a-Ta₂O₅ slab with 4.7 surface OH per nm², reaction OH* + BuPO3H2 → O2P(OH)Bu* + H2O (BuPO3H2 = butylphosphonic acid), 1.27 nm² cell, gas at 10 Pa
functional: transition-state theory on r²SCAN+rVV10
remark: this method missed its lab check on sticking probabilities; a higher saddle may lie on the way; a lower path may exist; one patch of a glass that a learned potential made; the slab has a lower form; with estimated vibrations
activation energy of the reaction from the adsorbed state, from the local Arrhenius slope at 250 °C: 0.16 eV
log10(ν / s⁻¹) of the reaction out of the adsorbed state at 250 °C: 13.6
log10 of the forward rate constant from the adsorbed state (s⁻¹) at 250 °C: 12.1
log k_b (base 10, backward reaction, s⁻¹) at 250 °C: 12.1
log10 of the reactive sticking coefficient at 250 °C: 0.0

a-HfO₂ slab with 6.7 surface OH per nm², reaction O-H* + AlMe2(OiPr) → O-AlMe2* + iPrOH (AlMe2(OiPr) = isopropoxodimethylaluminium), 1.19 nm² cell, gas at 10 Pa
functional: transition-state theory on ωB97M-V//r²SCAN+rVV10
remark: r2SCAN+rVV10 missed its lab check on sticking probabilities; includes a rearrangement of the surface; one patch of a glass that a learned potential made
activation energy of the reaction from the adsorbed state, from the local Arrhenius slope at 250 °C: 0.62 eV
log10 of the forward rate constant from the adsorbed state (s⁻¹) at 250 °C: 6.9

clean (111) surface of copper, reaction HfCp(NMe2)3 → C11H22HfN3* + H* (by C-H scission; HfCp(NMe2)3 = (cyclopentadienyl)tris(dimethylamido)hafnium) at a full inhibitor layer of 3-hexyne (bound by hexyne → C6H9* + ½ H2; 2.7 per nm²), 1.48 nm² cell, gas at 10 Pa
functional: transition-state theory on rev-vdW-DF2//r²SCAN+rVV10
remark: not checked against measurements; an unconfirmed saddle; the inhibitors move aside, over an unknown barrier; with estimated vibrations
activation energy of the reaction from the adsorbed state, from the local Arrhenius slope at 250 °C: 1.59 eV
log10 of the forward rate constant from the adsorbed state (s⁻¹) at 250 °C: -2.6
log10 of the reactive sticking coefficient at 250 °C: -15.8

amorphous SiO2 with 4.1 OH per nm², reaction O-H* + ZnEt2 → O-ZnEt* + C2H6 (ZnEt2 = diethylzinc) at a full inhibitor layer of (dimethylamino)trimethylsilane (bound by SiMe3(NMe2) + H* → SiC3H9* + C2H7N; 2.8 per nm²), less one molecule per cell,, 1.45 nm² cell, gas at 10 Pa
functional: transition-state theory on rev-vdW-DF2//r²SCAN+rVV10
remark: not checked against measurements; one patch of a glass that a learned potential made; the slab has a lower form; with estimated vibrations
activation energy of the reaction from the adsorbed state, from the local Arrhenius slope at 250 °C: 0.84 eV
log10 of the forward rate constant from the adsorbed state (s⁻¹) at 250 °C: 4.0
log k_b (base 10, backward reaction, s⁻¹) at 250 °C: -3.9
Arrhenius activation energy for desorption of the gaseous product at 250 °C: 0.25 eV
log10 k in s⁻¹ for the product desorption step at 250 °C: 12.1
log10 of the reactive sticking coefficient at 250 °C: -8.0

a-Si₃N₄ with 4.3 NH₂/nm² and 4.3 NH/nm², reaction N-H* + MoO2(acac)2 → N-MoO2(acac)* + Hacac (MoO2(acac)2 = bis(acetylacetonato)dioxomolybdenum) at a full inhibitor layer of acetylacetone (enol) (bound by Hacac + NH2* → C5H7O2* + NH3; 3.4 per nm²), less one molecule per cell,, 1.16 nm² cell, gas at 10 Pa
functional: transition-state theory on HSE06-D3(BJ)//r²SCAN+rVV10
remark: not checked against measurements; crowded by its periodic images; its edge-sharing tetrahedra may be unusually reactive; one patch of a glass that a learned potential made; the slab has a lower form; with estimated vibrations
activation energy of the reaction from the adsorbed state, from the local Arrhenius slope at 250 °C: 2.18 eV
log10 of the forward rate constant from the adsorbed state (s⁻¹) at 250 °C: -9.4

clean (100) surface of TiN, reaction Ru(tmm)(CO)3 → Ru(tmm)(CO)2* + CO* (Ru(tmm)(CO)3 = tricarbonyl(trimethylenemethane)ruthenium) at a full inhibitor layer of trimethoxy(propyl)silane (bound by Si(nPr)(OMe)3 → SiC5H13O2* + CH3O*; 1.7 per nm²), less one molecule per cell,, 1.78 nm² cell, gas at 10 Pa
functional: transition-state theory on optB88-vdW//r²SCAN+rVV10
remark: not checked against measurements; with estimated vibrations
activation energy of the reaction from the adsorbed state, from the local Arrhenius slope at 250 °C: 0.92 eV
log10 of the forward rate constant from the adsorbed state (s⁻¹) at 250 °C: 4.2
log k_b (base 10, backward reaction, s⁻¹) at 250 °C: 9.1
log10(r_fwd / s⁻¹) per site at 250 °C, reverse reaction neglected: 3.6

bare Ru(0001), reaction HfI4 → HfI3* + I* at a full inhibitor layer of acetic acid (bound by AcOH → C2H3O2* + ½ H2; 7.6 per nm²), less one molecule per cell,, 1.57 nm² cell, gas at 10 Pa
functional: transition-state theory on r²SCAN+rVV10
remark: not checked against measurements; from a constrained structure, not a true saddle; the top may be a constrained point on the way into the layer; with estimated vibrations
activation energy of the reaction from the adsorbed state, from the local Arrhenius slope at 250 °C: 0.46 eV
log10(ν / s⁻¹) of the reaction out of the adsorbed state at 250 °C: 13.4
log10 of the forward rate constant from the adsorbed state (s⁻¹) at 250 °C: 8.9
log k_b (base 10, backward reaction, s⁻¹) at 250 °C: -8.3
log10 of the reactive sticking coefficient at 250 °C: -5.5

clean (110) surface of tungsten, reaction Hf(OtBu)4 → C16H35HfO4* + H* (by C-H scission; Hf(OtBu)4 = tetrakis(tert-butoxo)hafnium), 1.48 nm² cell, gas at 10 Pa
functional: transition-state theory on rev-vdW-DF2//r²SCAN+rVV10
remark: this method missed its lab check on sticking probabilities
activation energy of the reaction from the adsorbed state, from the local Arrhenius slope at 250 °C: 0.34 eV
log10 of the forward rate constant from the adsorbed state (s⁻¹) at 250 °C: 10.0
log k_b (base 10, backward reaction, s⁻¹) at 250 °C: 4.1
log10 of the reactive sticking coefficient at 250 °C: 0.0

clean (110) surface of molybdenum, reaction [O]* + MoCl5 → Cl* + [O]MoCl4 at a full inhibitor layer of butanoic acid (bound by nPrCOOH → C4H7O* + O* + ½ H2; 3.9 per nm²), 1.54 nm² cell, gas at 10 Pa
functional: transition-state theory on rev-vdW-DF2//r²SCAN+rVV10
remark: not checked against measurements; the adsorbed precursor is ionized, so this holds only at about one per cell; with estimated vibrations
activation energy of the reaction from the adsorbed state, from the local Arrhenius slope at 400 °C: 0.94 eV
log10 of the forward rate constant from the adsorbed state (s⁻¹) at 400 °C: 4.9

Si(100)-(2×1), with one H on each dimer atom, reaction Si-H* + SiCl4 → Si-Cl* + SiHCl3, 1.18 nm² cell, gas at 10 Pa
functional: transition-state theory on optB88-vdW//r²SCAN+rVV10
remark: r2SCAN+rVV10 missed its lab check on sticking probabilities
activation energy of the reaction from the adsorbed state, from the local Arrhenius slope at 250 °C: 1.55 eV
log10 of the forward rate constant from the adsorbed state (s⁻¹) at 250 °C: -2.9
log k_b (base 10, backward reaction, s⁻¹) at 250 °C: -4.3
log10 of the reactive sticking coefficient at 250 °C: -15.5

a-TiO₂ slab with 4.1 surface OH per nm², reaction O-H* + Ti(NMe2)4 → O-Ti(NMe2)3* + HNMe2 (Ti(NMe2)4 = tetrakis(dimethylamido)titanium) at a full inhibitor layer of bis(dimethylamino)dimethylsilane (bound by SiMe2(NMe2)2 + H* → SiC4H12N* + C2H7N; 2.0 per nm²), 1.46 nm² cell, gas at 10 Pa
functional: transition-state theory on rev-vdW-DF2//r²SCAN+rVV10
remark: not checked against measurements; one patch of a glass that a learned potential made; with estimated vibrations
activation energy of the reaction from the adsorbed state, from the local Arrhenius slope at 250 °C: 0.61 eV
log10 of the forward rate constant from the adsorbed state (s⁻¹) at 250 °C: 3.0
log k_b (base 10, backward reaction, s⁻¹) at 250 °C: 11.3
log10 of the reactive sticking coefficient at 250 °C: -9.5

wurtzite CoO(0001) with 5.7 bridging OH per nm² (a model of cobalt's native oxide), reaction O-H* + Hf(OiPr)4 → O-Hf(OiPr)3* + iPrOH (Hf(OiPr)4 = tetraisopropoxohafnium), 1.40 nm² cell, gas at 10 Pa
functional: transition-state theory on HSE06-D3(BJ)//r²SCAN+rVV10
remark: r2SCAN+rVV10 missed its lab check on sticking probabilities; includes a rearrangement of the surface
activation energy of the reaction from the adsorbed state, from the local Arrhenius slope at 250 °C: 0.40 eV
log10 of the forward rate constant from the adsorbed state (s⁻¹) at 250 °C: 9.3